DFT results

compound & symmetry & method & formation energy per atom [eV/atom] \\
\hline
Hg4MgSe2Te3 & Imm2 & PET-OMat-S (machine-learned potential) & -0.34 \\